DFT-PBE gives ZrHfSiGeO8 (space group Pm) an E_f of -2.66 eV per atom.
MACE-MPA-0+D3(BJ) (machine-learned potential) predicts that Pt2Sn2SbS7 (space group Cm) (near configuration) has a pair binding energy (negative = bound) of 1.077 eV.